Q: What does DFT (PBEsol) give for titanium-site vanadium in titanium disilicide (Fddd, #70) (cell axes in order of increasing length a, b, c) (remark: not checked against measurements)?
A: The E_f − E_f,min for V sites, Ti-rich limit bounded by zero native defect formation energy is 0.00 eV, the E_f − E_f,min for V sites, Si-rich limit bounded by zero native defect formation energy is 0.00 eV and the formation energy relative to the most stable V site, at the midpoint of the chemical potential range is 0.00 eV.

Q: What does DFT (PBEsol) give for aluminum-site vanadium in ruthenium aluminide (Pm-3m, #221) (remark: not checked against measurements)?
A: The E_f − E_f,min for V sites, Ru-rich limit bounded by zero native defect formation energy is 0.00 eV, the E_f − E_f,min for V sites, Al-rich limit bounded by zero native defect formation energy is 0.00 eV and the formation energy relative to the most stable V site, at the midpoint of the chemical potential range is 0.00 eV.

Task: estimate the RPBE result for nickel-site vanadium in nickel monoaluminide (Pm-3m, #221) (remark: not checked against measurements).
Answer: E_f − E_f,min for V sites, Ni-rich limit bounded by zero native defect formation energy 1.40 eV, E_f − E_f,min for V sites, Al-rich limit bounded by zero native defect formation energy 0.00 eV and formation energy relative to the most stable V site, at the midpoint of the chemical potential range 0.50 eV

Task: estimate the DFT (r2SCAN) result for copper-site vanadium in copper dialuminide (I4/mcm, #140) (remark: not checked against measurements; it's magnetic in only some functionals).
Answer: E_f − E_f,min for V sites, Cu-rich limit bounded by zero native defect formation energy 1.30 eV, E_f − E_f,min for V sites, Al-rich limit bounded by zero native defect formation energy 0.00 eV and formation energy relative to the most stable V site, at the midpoint of the chemical potential range 0.63 eV